tetragonal ordered NaBr₀.₅Cl₀.₅ (space group P4/mmm, no. 123) by WC (remark: doubtful: it includes the strain energy of another functional's geometry) -> energy of mixing from NaCl and NaBr in the Fm-3m structure 11.64 meV/atom